Simulation summary

Q: What does rSCAN give for the potassium cadmium fluoride K<sub>2</sub>CdF<sub>6</sub> (Fm-3m) (constrained to the Rb<sub>2</sub>CdF<sub>6</sub> lattice) (remark: doubtful: a missing or small moment may come from starting with too little spin, or none)?
A: The DOS near E<sub>F</sub> (about ±0.2 eV) is 0.979 states/eV per atom.

Task: estimate the PBE0 result for Sr<sub>3</sub>VPO<sub>8</sub> (R3m) (under 2.5 GPa pressure) (remark: without LO-TO splitting).
Answer: top zone-centre optical mode 1064 1/cm

Task: estimate the PET-OMat-S (machine-learned potential) result for intermetallic NbCu<sub>3</sub> (P4/nmm) (constrained to the NbAu<sub>3</sub> lattice) (remark: without LO-TO splitting).
Answer: top zone-centre optical mode 163 1/cm

Q: What does TASK give for CsAuSe<sub>2</sub>O<sub>8</sub> (P-1)?
A: The calculated E<sub>g</sub>^dir is 2.640 eV.

Task: estimate the PBEsol0 result for CdHgZnTe3 (Pmm2).
Answer: calculated E<sub>g</sub>^dir 1.629 eV

Q: What does HSE06 give for ZnCdSn3O8 (Cm)?
A: The formation enthalpy is -1.51 eV per atom.

Task: estimate the r²SCAN result for ordered Mo<sub>0.5</sub>W<sub>0.5</sub>Ge<sub>2</sub> (Cmmm) (under 9 GPa pressure) (remark: without LO-TO splitting).
Answer: top zone-centre optical mode 286 1/cm

Task: estimate the HSE06 result for GaAl3As3Sb (P3m1) (-2.4% biaxial strain in the (0001) plane).
Answer: minimum optical phonon frequency ω<sub>min</sub> at the Γ point (imaginary modes negative) 46.17 1/cm